compound	symmetry	method	result
trigonal Br3 Li1 Mg3 S2	No. 156	r2SCAN+rVV10	calculated minimum direct band gap 3.38 eV
rhombohedral Ca5 Cl10 Sb2 Te3	No. 166	hybrid DFT (HSE06)	calculated minimum direct band gap 1.15 eV
trigonal Co1 F6 Li1 Sc1	No. 149	r2SCAN+U	calculated minimum direct band gap 4.04 eV
monoclinic Cu1 K1 Li2 O2	No. 12	hybrid DFT (HSE06)	calculated minimum direct band gap 4.17 eV
trigonal Ag1 As1 O6 Te1	No. 149	hybrid DFT (HSE06)	calculated minimum direct band gap 2.79 eV
trigonal Al1 Be2 F8 Rb1	No. 147	r2SCAN0	calculated minimum direct band gap 11.01 eV; volumetric mass density 2.95 g/cc; ΔE vs. competing phases -2 meV per atom
monoclinic B1 Mg1 O10 P3	No. 5	hybrid DFT (HSE06)	calculated minimum direct band gap 6.91 eV; volumetric mass density 2.63 g/cc
brownmillerite dicalcium aluminate	-	hybrid DFT (HSE06)	calculated minimum direct band gap 5.31 eV